First-principles data

When an F atom (bonded to Mo, and to Al of the surface; F-Mo 2.26 Å, F-surface Al 1.81 Å; one of 2 alike) of intact adsorbed MoF6 on clean RuAl(110) (coverage 1.00 per nm²) is calculated with r2SCAN ΔSCF on r2SCAN+rVV10 geometries (remark: not checked against measurements; partly dissociated, with a bond stretched by over 18%; at best metastable, as a reacted form is lower), the F 1s XPS chemical shift referenced to F bonded to Mo in the free MoF$_{6}$ molecule after addition of the adsorbate-free surface's work function is -4.16 eV, the initial-state contribution to the F 1s core-level shift relative to F bonded to Mo in gas-phase MoF$_{6}$, with the work function of the adsorbate-free surface added is -1.78 eV and the final-state contribution to the F 1s core-level shift relative to F bonded to Mo in gas-phase MoF$_{6}$, with the work function of the adsorbate-free surface added is -2.38 eV.
When an F atom (in F3Sn; bonded to Sn; accepting an H bond from O; one of 3 alike) of reacted SnF4 (split into F3HOSn (with OH from the slab, on O) and F (on Al)) on hydroxyl-terminated α-Al$_{2}$O$_{3}$(0001) at a bridging OH coverage of 15.3 nm⁻² (coverage 0.73 per nm²) is calculated with PBEsol ΔSCF on r2SCAN+rVV10 geometries (remark: not checked against measurements; other products may be lower), the F 1s core-level shift (CLS) from the line of F bound to Sn in gas-phase SnF$_{4}$ is -3.57 eV.
When an F atom (bonded to 3 Ru of the surface) of the adsorbed product of the step MoF6 → MoF5* + F* on uncovered (0001) face of ruthenium (coverage 0.99 per nm²) is calculated with r2SCAN ΔSCF on r2SCAN+rVV10 geometries (remark: not checked against measurements; the product may have lower forms), the F 1s XPS chemical shift referenced to F bonded to Mo in the free MoF$_{6}$ molecule after addition of the adsorbate-free surface's work function is -4.93 eV, the initial-state contribution to the F 1s core-level shift relative to F bonded to Mo in gas-phase MoF$_{6}$, with the work function of the adsorbate-free surface added is -1.73 eV and the final-state contribution to the F 1s core-level shift relative to F bonded to Mo in gas-phase MoF$_{6}$, with the work function of the adsorbate-free surface added is -3.20 eV.
When an F atom (in C4F6; bonded to C; F-C 1.36 Å; one of 4 alike) of reacted hexafluorobutadiene (inserted into a surface Si-O bond) on dehydrated a-SiO$_{2}$ (strained, exposed Si sites, 1.4 free OH nm⁻²) (coverage 0.69 per nm²) is calculated with HSE06 ΔSCF on r2SCAN+rVV10 geometries (remark: not checked against measurements; one small patch, and a learned potential made the glass; the surface is metastable, as it has a lower form; other products may be lower), the F 1s XPS chemical shift with respect to the F atom of gas-phase C$_{4}$F$_{6}$ that is bound to C and lies 1.31 Å from its non-hydrogen neighbour is -1.66 eV.
When an F atom (bonded to Zn and Ga of the surface) of reacted CF2 (split into CF (on Ga and O) and F (on Ga and Zn)) on bare a-InGaZnO$_{4}$ (coverage 0.86 per nm²) is calculated with r2SCAN ΔSCF on r2SCAN+rVV10 geometries (remark: not checked against measurements; one small patch, and a learned potential made the glass; other products may be lower), the F 1s core-level shift (CLS) from the line of F bound to C in gas-phase CF$_{2}$ is -5.29 eV, the ΔBE_initial(F 1s) vs. F bonded to C in CF$_{2}$(g) is -2.77 eV and the electronic relaxation part of the fluorine 1s XPS shift, referenced to F attached to C in CF$_{2}$ vapour is -2.52 eV.
When an F atom (bonded to Hf of the surface) of reacted XeF2 (split into Xe (on Hf) and 2 × F (on Hf)) on hydroxylated monoclinic HfO2(-111), with 2.3 terminal OH and 2.3 bridging OH per nm² (coverage 0.76 per nm²) is calculated with HSE06 ΔSCF on r2SCAN+rVV10 geometries (remark: not checked against measurements; other products may be lower), the F 1s core-level shift (CLS) from the line of F bound to Xe in gas-phase XeF$_{2}$ is -2.61 eV.
We ran PBEsol ΔSCF on r2SCAN+rVV10 geometries on an F atom (bonded to W; one of 2 alike) of intact adsorbed WF6 on clean TiN(100) (coverage 0.86 per nm²) (remark: not checked against measurements) and found that its F 1s XPS chemical shift referenced to F bonded to W in the free WF$_{6}$ molecule after addition of the adsorbate-free surface's work function is -6.66 eV.
We ran r2SCAN ΔSCF on r2SCAN+rVV10 geometries on an F atom (bonded to C; one of 6 alike) of intact adsorbed hexafluoroacetylacetone (enol) on Mo(110) with one threefold-site O atom per two top-layer Mo atoms (2×1 periodicity) (coverage 0.89 per nm²) (remark: not checked against measurements; at best metastable, as a reacted form is lower) and found that its core-level F 1s binding-energy shift (relative to F bonded to C in gaseous Hhfac, 1.32 Å from its heavy neighbour, after adding the adsorbate-free surface's work function) is -1.85 eV, its initial-state part of the F 1s shift (relative to F bonded to C in gaseous Hhfac, 1.32 Å from its heavy neighbour, after adding the adsorbate-free surface's work function) is 0.01 eV and its final-state (screening) part of the F 1s shift (relative to F bonded to C in gaseous Hhfac, 1.32 Å from its heavy neighbour, after adding the adsorbate-free surface's work function) is -1.86 eV.
We ran r2SCAN ΔSCF on r2SCAN+rVV10 geometries on an F atom (bonded to Ge of the surface; F-surface Ge 1.77 Å) of reacted XeF2 (split into Xe (with no bond to the surface) and 2 × F (on Ge)) on unpassivated germanium (100) in the p(2×2) tilted-dimer structure (coverage 0.78 per nm²) (remark: not checked against measurements; other products may be lower) and found that its F 1s core-level shift (CLS) from the line of F bound to Xe in gas-phase XeF$_{2}$ is -2.87 eV, its ΔBE_initial(F 1s) vs. F bonded to Xe in XeF$_{2}$(g) is -1.06 eV and its electronic relaxation part of the fluorine 1s XPS shift, referenced to F attached to Xe in XeF$_{2}$ vapour is -1.81 eV.
We ran r2SCAN ΔSCF on r2SCAN+rVV10 geometries on an F atom (bonded to Si of the surface) of reacted WF6 (split into F5W (on Co and Si) and F (on Si)) on adsorbate-free CoSi$_{2}$(111) cut to expose an intact Si-Co-Si sandwich layer (coverage 0.91 per nm²) (remark: not checked against measurements; other products may be lower) and found that its F 1s XPS chemical shift referenced to F bonded to W in the free WF$_{6}$ molecule after addition of the adsorbate-free surface's work function is -3.60 eV, its initial-state contribution to the F 1s core-level shift relative to F bonded to W in gas-phase WF$_{6}$, with the work function of the adsorbate-free surface added is -1.33 eV and its final-state contribution to the F 1s core-level shift relative to F bonded to W in gas-phase WF$_{6}$, with the work function of the adsorbate-free surface added is -2.27 eV.
We ran r2SCAN ΔSCF on r2SCAN+rVV10 geometries on an F atom (bonded to Ir of the surface; accepting an H bond from O) of reacted HF (split into F (on Ir) and H (on O)) on Ir(111), with a quarter layer of O in fcc hollows (2×2) (coverage 0.98 per nm²) (remark: not checked against measurements; other products may be lower) and found that its F 1s XPS chemical shift referenced to F bonded to H in the free HF molecule after addition of the adsorbate-free surface's work function is -6.18 eV, its initial-state contribution to the F 1s core-level shift relative to F bonded to H in gas-phase HF, with the work function of the adsorbate-free surface added is -0.61 eV and its final-state contribution to the F 1s core-level shift relative to F bonded to H in gas-phase HF, with the work function of the adsorbate-free surface added is -5.57 eV.
When an F atom (bonded to Si of the surface) of reacted HF (split into F (on Si) and H (on N)) on clean β-Si$_{3}$N$_{4}$(10-10) slab (coverage 0.76 per nm²) is calculated with HSE06 ΔSCF on r2SCAN+rVV10 geometries (remark: not checked against measurements; other products may be lower), the F 1s core-level shift (CLS) from the line of F bound to H in gas-phase HF is -2.23 eV.
We ran RPBE ΔSCF on r2SCAN+rVV10 geometries on an F atom (bonded to C; one of 6 alike) of intact adsorbed hexafluorobutadiene on bare Co(0001) (coverage 1.19 per nm²) (remark: not checked against measurements) and found that its F 1s core-electron binding energy (CEBE) shift vs. isolated C$_{4}$F$_{6}$ (F attached to C, 1.35 Å from the adjacent heavy atom), with the work function of the surface without adsorbate added is -2.70 eV.
When an F atom (in C2F3O2; bonded to C; one of 3 alike) of the adsorbed product of the step OH* + CF3COOH → O2CCF3* + H2O on hydroxylated monoclinic ZrO$_{2}$(-111) surface (4.5 bridging OH/nm²) (coverage 0.75 per nm²) is calculated with r2SCAN ΔSCF on r2SCAN+rVV10 geometries (remark: not checked against measurements; the product may have lower forms), the F 1s core-level shift (CLS) from the line of F bound to C in gas-phase CF$_{3}$COOH is -1.48 eV, the ΔBE_initial(F 1s) vs. F bonded to C in CF$_{3}$COOH(g) is -0.48 eV and the electronic relaxation part of the fluorine 1s XPS shift, referenced to F attached to C in CF$_{3}$COOH vapour is -1.00 eV.
When an F atom (bonded to Si of the surface; one of 2 alike) of reacted XeF2 (split into Xe (with no bond to the surface) and 2 × F (on Si)) on H-terminated Si(110) (one H per top-layer Si atom) (coverage 0.80 per nm²) is calculated with HSE06 ΔSCF on r2SCAN+rVV10 geometries (remark: not checked against measurements; other products may be lower), the F 1s core-level shift (CLS) from the line of F bound to Xe in gas-phase XeF$_{2}$ is -1.26 eV.
We ran PBEsol ΔSCF on r2SCAN geometries on a F–Al defect pair (F$_{i}$–Al$_{Ga}$) in α-GaN (charge -1, atom: F with 1 Al at 1.81 Å, 2 Ga at 2.00 to 2.01 Å and 3 N at 2.27 to 2.34 Å, part of the defect) (remark: such values missed their lab check, which had only other elements) and found that its ΔE$_{B}$(F 1s) relative to F_N (q = +2) is -2.84 eV.